## Y at the Σ5 (001) twist GB in bcc Mo, 1 solute atom per 0.99 nm²
r2SCAN results
remark: only its sign was checked against measurements
effect of solute on work of separation, per solute atom, Rice-Wang (positive = cohesion-enhancing, negative = embrittling), without solute rearrangement to other surface sites: -1.98 eV
work of separation with solute minus that without, per area (solute not moved to another surface site after cleavage): -0.32 J/m^2

## copper substituted for nickel at the coincidence-site-lattice (CSL) interface of NiAl(110) and Ru(0001), areal solute density 1/0.93 nm⁻², commensurate 8:15 surface cells, θ = 30°, ε(Ru) = -0.2%, -2.2%
RPBE results
remark: the same calculation in r2SCAN missed its lab check; an idealized interface, with no sites tried inside the Ru; the conductor would break within itself first
Rice-Wang strengthening energy per solute atom (positive = strengthening, negative = embrittling), solute remaining on the NiAl surface: -0.02 eV

## substitutional B on a Si site at the C54 TiSi2(001)/bcc Ta(110) coincidence interface, area per solute atom 1.18 nm², surface unit cell ratio 6:15, rotation angle 10.7°, Ta strain 1.6% and 0.2%, axis convention a < b < c
PBEsol results
remark: the same calculation in r2SCAN missed its lab check; an idealized interface, with no sites tried inside the Ta; may depend strongly on the coverage; the conductor would break within itself first
Rice-Wang strengthening energy per solute atom (positive = strengthening, negative = embrittling), solute remaining on the TiSi2 surface: -0.02 eV

## Cu at the Ir(111)/TaN(0001) coincidence interface with N-terminated WC-type TaN, Γ = 1/1.02 atoms/nm², 16:13 interface supercell, twisted by 13.9°, TaN lattice strained 2.7% and 2.7%
r2SCAN results
remark: this method missed its lab check; an idealized interface, with no sites tried inside the TaN; the fracture surfaces are metastable
Rice-Wang change in cleavage work per impurity atom (negative when embrittling), impurity left on the Ir side of the cleaved interface: -1.13 eV
Δ(2γ_int), solute on the Ir fracture surface: -0.18 J/m^2

## N at the coincidence boundary between Cu (111) and hexagonal wurtzite AlN (0001) terminated by Al, Γ = 1/0.72 atoms/nm², 13:9 interface supercell, twisted by 13.9°, AlN lattice strained -2.2% and -2.2%
RPBE results
remark: the same calculation in r2SCAN missed its lab check; an idealized interface, with no sites tried inside the AlN; the conductor would break within itself first; includes a transfer of charge that parted faces wouldn't have
Rice-Wang strengthening energy per solute atom (positive = strengthening, negative = embrittling), solute remaining on the AlN surface: -2.33 eV

## interstitial O at the coincidence interface of IrAl(110) with Ta-terminated WC-type TaN(0001), Γ = 1/1.14 atoms/nm², 9:16 interface supercell, twisted by 5.9°, TaN lattice strained -0.4% and -4.2%
PBEsol results
remark: the same calculation in r2SCAN missed its lab check; an idealized interface, with no sites tried inside the TaN; the conductor would break within itself first
Rice-Wang strengthening energy per solute atom (positive = strengthening, negative = embrittling), solute remaining on the IrAl surface: -0.10 eV

## Nb at the Σ5 (001) twist grain boundary in fcc Rh, one solute atom per 0.72 nm²
RPBE results
remark: only its sign in r2SCAN was checked against measurements
free-surface minus interface segregation energy per solute atom (Rice-Wang, negative = embrittling), with the most stable site on either fracture surface: -0.21 eV

## W at a Ru site of the [-111] Σ7 (321) symmetric tilt grain boundary in RuAl with the CsCl structure, 1 solute atom per 1.00 nm²
RPBE results
remark: not checked against measurements
free-surface minus interface segregation energy per solute atom (Rice-Wang, negative = embrittling), with the most stable site on either fracture surface: -0.26 eV

## Ag at the Mo(110)/TaN(0001) coincidence interface with Ta-terminated WC-type TaN, Γ = 1/1.05 atoms/nm², 15:14 interface supercell, twisted by 0.4°, TaN lattice strained 1.4% and -0.7%
PBEsol results
remark: the same calculation in r2SCAN missed its lab check; an idealized interface, with no sites tried inside the TaN
Rice-Wang change in cleavage work per impurity atom (negative when embrittling), impurity left on the Mo side of the cleaved interface: -1.20 eV

## Ge-decorated (21-31) twin boundary in hcp Ru, 1 solute atom per 0.93 nm²
RPBE results
remark: only its sign in r2SCAN was checked against measurements
effect of solute on work of separation, per solute atom, Rice-Wang (positive = cohesion-enhancing, negative = embrittling), without solute rearrangement to other surface sites: -1.23 eV

## P substituting for Si at the coincidence interface of tetragonal MoSi2(110) with Ta-terminated WC-type TaN(0001), one solute atom per 0.71 nm², matched at 4:9 surface cells, rotated by 0.1°, TaN strained by 2.8% and 2.5%
RPBE results
remark: the same calculation in r2SCAN missed its lab check; an idealized interface, with no sites tried inside the TaN; the conductor would break within itself first
Rice-Wang strengthening energy per solute atom (positive = strengthening, negative = embrittling), solute remaining on the TaN surface: -1.53 eV

## Ru-doped Σ3 (111)[1-10] symmetric tilt grain boundary of fcc Ir, 1 solute atom per 0.77 nm²
PBEsol results
remark: only its sign in r2SCAN was checked against measurements
free-surface minus interface segregation energy per solute atom (Rice-Wang, negative = embrittling), with the most stable site on either fracture surface: -0.05 eV

## niobium segregated at the Ru(0001)∥O-terminated α-quartz SiO2(0001) coincidence interface, Γ = 1/0.82 atoms/nm², 13:4 interface supercell, twisted by 13.9°, SiO2 lattice strained -0.9% and -0.9%
r2SCAN results
remark: this method missed its lab check; an idealized interface, with no sites tried inside the SiO2; may depend strongly on the coverage; the fracture surfaces are metastable; the bare oxygen-rich face may have a lower form
Rice-Wang change in cleavage work per impurity atom (negative when embrittling), impurity left on the Ru side of the cleaved interface: 1.89 eV
Δ(2γ_int), solute on the Ru fracture surface: 0.37 J/m^2

## Cu substituting for Ni at the coincidence interface of Si-terminated NiSi2(111) with N-terminated TiN(111), one solute atom per 0.88 nm², matched at 7:12 surface cells, rotated by 10.9°, TiN strained by -2.8% and -2.8%
PBEsol results
remark: the same calculation in r2SCAN missed its lab check; an idealized interface, with no sites tried inside the TiN; the conductor would break within itself first; the fracture surfaces are metastable
Rice-Wang strengthening energy per solute atom (positive = strengthening, negative = embrittling), solute remaining on the NiSi2 surface: -0.46 eV

## Sb in place of Si at the CoSi(001) (B20) / TiN(111) (N-terminated) coincidence interface, Γ = 1/1.15 atoms/nm², 6:15 interface supercell, twisted by 0°, TiN lattice strained 1.5% and -2.4%
r2SCAN results
remark: this method missed its lab check; an idealized interface, with no sites tried inside the TiN; r2SCAN probably overstates its magnetism; may not be fully relaxed; the host has moments that may be an artifact; the interface was relaxed in a higher electronic state
Rice-Wang strengthening energy per solute atom (positive = strengthening, negative = embrittling), solute remaining on the TiN surface: -0.52 eV
areal change in work of separation caused by the solute (negative if embrittling), solute on the TiN fracture surface: -0.07 J/m^2

## Ti in place of Ru at the RuAl(110) / TiN(111) (N-terminated) coincidence interface, Γ = 1/1.64 atoms/nm², 13:21 interface supercell, twisted by 11.3°, TiN lattice strained 1.7% and -1.2%
r2SCAN results
remark: this method missed its lab check; an idealized interface, with no sites tried inside the TiN; the host has moments that may be an artifact
Rice-Wang strengthening energy per solute atom (positive = strengthening, negative = embrittling), solute remaining on the RuAl surface: 1.60 eV
areal change in work of separation caused by the solute (negative if embrittling), solute on the RuAl fracture surface: 0.16 J/m^2

## magnesium atom in place of scandium at the Σ5 [001](310) symmetric tilt grain boundary in L12 Al3Sc, 1 solute atom per 1.06 nm²
RPBE results
remark: not checked against measurements
free-surface minus interface segregation energy per solute atom (Rice-Wang, negative = embrittling), with the most stable site on either fracture surface: -0.40 eV

## Ga at the coincidence interface of Cu(111) with bcc Ta(110), one solute atom per 0.78 nm², matched at 14:10 surface cells, rotated by 10.2°, Ta strained by 3.1% and -2.7%
r2SCAN results
remark: this method missed its lab check; an idealized interface, with no sites tried inside the Ta; the conductor would break within itself first
Rice-Wang change in cleavage work per impurity atom (negative when embrittling), impurity left on the Ta side of the cleaved interface: 0.14 eV
Δ(2γ_int), solute on the Ta fracture surface: 0.03 J/m^2

## Mg at the Cu(111)/C-terminated 3C-SiC(-1-1-1) coincidence interface, Γ = 1/0.72 atoms/nm², 13:9 interface supercell, twisted by 13.9°, SiC lattice strained -1.4% and -1.4%
r2SCAN results
remark: this method missed its lab check; an idealized interface, with no sites tried inside the SiC; includes a transfer of charge that parted faces wouldn't have
Rice-Wang strengthening energy per solute atom (positive = strengthening, negative = embrittling), solute remaining on the SiC surface: -1.01 eV
areal change in work of separation caused by the solute (negative if embrittling), solute on the SiC fracture surface: -0.22 J/m^2

## Cl substituting for Si at the coincidence interface of Si-terminated NiSi2(111) with Si-terminated 3C-SiC(111), one solute atom per 1.13 nm², matched at 9:13 surface cells, rotated by 13.9°, SiC strained by 2.9% and 2.9%
PBEsol results
remark: the same calculation in r2SCAN missed its lab check; an idealized interface, with no sites tried inside the SiC; the conductor would break within itself first; includes a transfer of charge that parted faces wouldn't have
Rice-Wang strengthening energy per solute atom (positive = strengthening, negative = embrittling), solute remaining on the SiC surface: -3.26 eV

## S on the Cu site at the CSL interface between Al-terminated θ-CuAl2(001) and N-terminated TaN(0001) in the WC structure, Γ = 1/1.08 atoms/nm², 3:15 interface supercell, twisted by 15°, TaN lattice strained 0.1% and -3.7%
r2SCAN results
remark: this method missed its lab check; an idealized interface, with no sites tried inside the TaN; the conductor would break within itself first; the fracture surfaces are metastable
Rice-Wang strengthening energy per solute atom (positive = strengthening, negative = embrittling), solute remaining on the CuAl2 surface: -1.16 eV
areal change in work of separation caused by the solute (negative if embrittling), solute on the CuAl2 fracture surface: -0.17 J/m^2

## Si at the coincidence interface of Mo(110) with β-Si3N4(0001), one solute atom per 1.05 nm², matched at 15:2 surface cells, rotated by 19.5°, Si3N4 strained by 3.6% and 1.5%
PBEsol results
remark: the same calculation in r2SCAN missed its lab check; an idealized interface, with no sites tried inside the Si3N4; the fracture surfaces are metastable; the parted face has a broken bond, near which the guest sits; includes a transfer of charge that parted faces wouldn't have
Rice-Wang strengthening energy per solute atom (positive = strengthening, negative = embrittling), solute remaining on the Si3N4 surface: -0.75 eV

## interfacial Y in the Cu(111)/Si3N4(0001) coincidence interface (beta polymorph of Si3N4), Γ = 1/0.50 atoms/nm², 9:1 interface supercell, twisted by 0°, Si3N4 lattice strained -0.3% and -0.3%
PBEsol results
remark: the same calculation in r2SCAN missed its lab check; an idealized interface, with no sites tried inside the Si3N4; the conductor would break within itself first; the fracture surfaces are metastable
Rice-Wang change in cleavage work per impurity atom (negative when embrittling), impurity left on the Cu side of the cleaved interface: -0.48 eV

## Mg at the coincidence interface of Mo(110) with TiN(001), one solute atom per 0.84 nm², matched at 12:10 surface cells, rotated by 26.2°, TiN strained by -1.9% and -4.1%
r2SCAN results
remark: this method missed its lab check; an idealized interface, with no sites tried inside the TiN; the fracture surfaces are metastable
Rice-Wang strengthening energy per solute atom (positive = strengthening, negative = embrittling), solute remaining on the TiN surface: 1.04 eV
areal change in work of separation caused by the solute (negative if embrittling), solute on the TiN fracture surface: 0.20 J/m^2

## interstitial C at the coincidence interface of C54 TiSi2(001) with N-terminated wurtzite AlN(000-1), a single solute atom per 0.79 nm², 4:9 in-plane cell ratio, misoriented by 0.1°, AlN strained 2.5%/1.9%, shortest axis taken as a and longest as c
PBEsol results
remark: the same calculation in r2SCAN missed its lab check; an idealized interface, with no sites tried inside the AlN; the fracture surfaces are metastable; the conductor would break within itself first; includes a transfer of charge that parted faces wouldn't have
Rice-Wang strengthening energy per solute atom (positive = strengthening, negative = embrittling), solute remaining on the AlN surface: -1.77 eV

## Co substituting for Cu at the coincidence interface of Al-terminated θ-CuAl2(001) with Ti(0001), areal solute density 1/1.08 nm⁻², commensurate 3:15 surface cells, θ = 15°, ε(Ti) = 0.1%, -3.6%
r2SCAN results
remark: this method missed its lab check; an idealized interface, with no sites tried inside the Ti; the partner has distorted; the host has moments that may be an artifact; the interface was relaxed in a higher electronic state; the conductor would break within itself first; the fracture surfaces are metastable
Rice-Wang strengthening energy per solute atom (positive = strengthening, negative = embrittling), solute remaining on the CuAl2 surface: -0.10 eV
areal change in work of separation caused by the solute (negative if embrittling), solute on the CuAl2 fracture surface: -0.01 J/m^2

## B-for-Si substitution at the coincidence interface of Ti(0001) on tetragonal MoSi2(110), areal solute density 1/0.71 nm⁻², commensurate 4:9 surface cells, θ = 0.1°, ε(Ti) = 2.8%, 2.5%
RPBE results
remark: the same calculation in r2SCAN missed its lab check; an idealized interface, with no sites tried inside the Ti; a lower structure may exist; a lower, rearranged form isn't counted; the conductor would break within itself first
Rice-Wang strengthening energy per solute atom (positive = strengthening, negative = embrittling), solute remaining on the MoSi2 surface: 0.70 eV

## Co at the coincidence interface of Mo(110) with Ti(0001), one solute atom per 1.05 nm², matched at 15:14 surface cells, rotated by 0.4°, Ti strained by 1.4% and -0.6%
r2SCAN results
remark: this method missed its lab check; an idealized interface, with no sites tried inside the Ti; the partner has distorted; the host has moments that may be an artifact
Rice-Wang change in cleavage work per impurity atom (negative when embrittling), impurity left on the Ti side of the cleaved interface: 1.27 eV
Δ(2γ_int), solute on the Ti fracture surface: 0.19 J/m^2

## Mn at the coincidence interface of Ru(0001) with N-terminated wurtzite AlN(000-1), one solute atom per 0.76 nm², matched at 4:3 surface cells, rotated by 30°, AlN strained by 0.5% and 0.5%
PBEsol results
remark: the same calculation in r2SCAN missed its lab check; an idealized interface, with no sites tried inside the AlN; includes a transfer of charge that parted faces wouldn't have
Rice-Wang strengthening energy per solute atom (positive = strengthening, negative = embrittling), solute remaining on the AlN surface: -1.81 eV

## Mg-for-Si substitution at the CSL interface of tetragonal WSi2(110) and TiN(111) (Ti-terminated), Γ = 1/0.71 atoms/nm², 4:9 interface supercell, twisted by 0.2°, TiN lattice strained 1.2% and 0.4%
r2SCAN results
remark: this method missed its lab check; an idealized interface, with no sites tried inside the TiN; the conductor would break within itself first
Rice-Wang strengthening energy per solute atom (positive = strengthening, negative = embrittling), solute remaining on the WSi2 surface: -1.03 eV
areal change in work of separation caused by the solute (negative if embrittling), solute on the WSi2 fracture surface: -0.23 J/m^2

## S at the Σ9 (114)[1-10] symmetric tilt grain boundary in bcc W, one solute atom per 0.85 nm²
PBEsol results
remark: only its sign in r2SCAN was checked against measurements
effect of solute on work of separation, per solute atom, Rice-Wang (positive = cohesion-enhancing, negative = embrittling), without solute rearrangement to other surface sites: -1.55 eV

## fluorine at the coincidence-lattice interface of copper (111) with the titanium-terminated (111) face of TiN, Γ = 1/0.66 atoms/nm², 4:3 interface supercell, twisted by 30°, TiN lattice strained -2.4% and -2.4%
r2SCAN results
remark: this method missed its lab check; an idealized interface, with no sites tried inside the TiN; the conductor would break within itself first
Rice-Wang strengthening energy per solute atom (positive = strengthening, negative = embrittling), solute remaining on the TiN surface: -3.11 eV
areal change in work of separation caused by the solute (negative if embrittling), solute on the TiN fracture surface: -0.75 J/m^2